Calculations on ScNiCuSn [F-43m, #216] with LAK yield a volume of 16.2 Å³ per atom.
With r²SCAN, we obtain for a neutral U monovacancy (V_U) in UO2 [Fm-3m, #225] (24 atoms per supercell) (remark: doubtful) a density of states within about 0.4 eV of the Fermi level of 0.470 states/eV per atom and a spin polarisation near the Fermi level of 99.58 %.
Calculations on MnFeAu4Ag12 [P-1, #2] with HSE (remark: doubtful: it includes the strain energy of another functional's geometry) yield an energy of mixing from MnAu2Ag6 and FeAu2Ag6 in the C2/m structure of 0.201 meV/atom.
With BEEF-vdW, we obtain for Ir2NiGe4 (1 1 0) [C2/m, #12] (thickness t = 10.1 Å) a density of states within about 0.2 eV of the Fermi level of 0.480 states/eV per atom.
Calculations on a neutral Hf interstitial (Hf_i) in Hf6FeGe2 [P31m, #157] (27-site supercell, all Δμ = 0 relative to the elemental phases) with PET-MAD-S 1.6 (machine-learned potential) yield a formation energy of 3.83 eV.
Calculations on neutral Al on the Sn site (Al_Sn) (site 3 of 3) in Sr2Ag3AlSn4 [P-4m2, #115] (30-site supercell, all Δμ = 0 relative to the elemental phases) with GGA-PBEsol yield a formation energy of 0.41 eV.
Calculations on LaBi2Sb2 (1 0 0) [Cmcm, #63] (thickness t = 4.5 Å) with GGA-PBEsol yield a surface energy of 0.58 J/m².
Calculations on vacancy-ordered double perovskite K2TiCl6 (1 1 1) (thickness t = 22.5 Å) with LDA yield a theoretical band gap of 2.07 eV.
With r2SCAN+D3(BJ), we obtain for neutral Zn on the Mg site (Zn_Mg) (site 1 of 3) in Mg5ZnO6 [P4/mmm, #123] (48 atoms per supercell) a theoretical widest gap near the Fermi level of 3.546 eV and a theoretical gap between filled and empty levels of 3.546 eV.
With r²SCAN, we obtain for NiSeS (0 0 1) [P213, #198] (thickness t = 5.7 Å) a surface energy of 0.27 J/m².
Calculations on substitutional Sn on the Sb site (Sn_Sb) (site 5 of 5) in Ga7As2Sb5 [Cm, #8] (sublattice concentration 1/15) with r²SCAN yield a lattice constant a of 7.357 Å, a lattice constant b of 4.246 Å, a lattice constant c of 24.41 Å, a mean distance from the doped site to its 4 nearest neighbours of 2.602 Å and a change in volume per atom of -0.066 %.
With r2SCAN+D3(BJ)-ATM, we obtain for Zr2Nb2CN3 (11-20) [R3m, #160] (thickness t = 4.8 Å) a surface energy of 3.05 J/m².
With r²SCAN, we obtain for alpha-Sn a density of states within about 0.2 eV of the Fermi level of 0.030 states/eV per atom.
With HSE, we obtain for Mg3TiRh4 [R-3m, #166] a density of states within about 0.2 eV of the Fermi level of 0.327 states/eV per atom.
With HISS, we obtain for a nanosheet of CuF3 [C2/m, #12] (layer count 1) a largest spin moment on one atom of 1.334 μB.
Calculations on the (100) surface of SrRhGe3 [I4mm] (4.4 Å film) with r²SCAN yield a work function of 3.87 eV.
With r2SCAN+SOC, we obtain for BaSr4Ca (1 1 0) [P4/mmm, #123] (thickness t = 6.7 Å) (remark: doubtful: it includes the strain energy of another functional's geometry) a surface energy of 0.37 J/m².
Calculations on substitutional Si on the Ti site (Si_Ti) in 1T-TiSe2 (sublattice concentration 1/9) with r2SCAN+D3(BJ) yield a density of states within about 0.4 eV of the Fermi level of 0.265 states/eV per atom.
With HSE12s, we obtain for substitutional Zr on the Ta site (Zr_Ta) (next to 8 Ta) in Ta8Pt [Fmmm, #69] (sublattice concentration 1/32) a density of states within about 0.4 eV of the Fermi level of 0.748 states/eV per atom.
Calculations on substitutional H on the O site (H_O) (site 1 of 2) in Mg2SiO4 [P-3m1, #164] (sublattice concentration 1/24) with optB86b-vdW yield a net spin moment of the cell of 1 μB and a largest spin moment on one atom of 0.274 μB.
Calculations on Li substituting for Ga (next to 6 Cd and 3 Gd) in GdCdGa [P31m] (1 in 9) with r²SCAN yield a density of states within about 0.4 eV of the Fermi level of 0.366 states/eV per atom, a spin polarisation near the Fermi level of -12.72 %, a net spin moment of the cell of 64.56 μB and a largest spin moment on one atom of 7.167 μB.
Calculations on a (101) surface slab of Zr3Fe2Au (approximately 9 Å thick, indexed in the ordered unit cell, with Co on the outermost Fe sites) with GGA-PBEsol yield a density of states within about 0.2 eV of the Fermi level of 1.024 states/eV per atom, a spin polarisation near the Fermi level of 20.92 % and a largest spin moment on one atom of 0.691 μB.
Calculations on Pt4Cu5 (1 0 0) [I4/mmm, #139] (thickness t = 3.9 Å) with HSE yield a theoretical band gap of 0.00 eV.
With r²SCAN, we obtain for a neutral Na vacancy in NaFeAlH6 [P312] (72-atom cell, from the pure elements) a formation energy of 2.46 eV.
Calculations on the (11-20) surface of Cd3HgZnS5 [R3m] (8.1 Å film) with PBEsol+D3 yield an electron affinity of 4.07 eV.
With r2SCAN+D4, we obtain for Te2Se [R3m, #160] a volume of 31.1 Å³ per atom.
With WC, we obtain for Ca2Sn2Se3S [I4/mmm, #139] a formation energy of -1.28 eV per atom.
Calculations on BaMgSnAs2 [Cmc21, #36] with GGA-PBEsol yield a formation energy of -0.69 eV per atom.
Calculations on Ba2Zn2O2SeTe (11-20) [P3m1, #156] (thickness t = 6.3 Å) with HSE yield a surface energy of 0.41 J/m².
With LDA, we obtain for substitutional C on the Ge site (C_Ge) (6-fold site) in monoclinic CaGe2O5 (sublattice concentration 1/8) (remark: doubtful: it includes the strain energy of another functional's geometry) a substitution energy of 5.24 eV.
Calculations on AuSn2Bi (11-20) [R3m, #160] (thickness t = 6.4 Å) with MVS (remark: doubtful) yield a density of states within about 0.2 eV of the Fermi level of 0.452 states/eV per atom.
Calculations on HgPo (10-10) [P3121, #152] (thickness t = 5.3 Å) with rev-vdW-DF2 yield an electron affinity of 4.15 eV.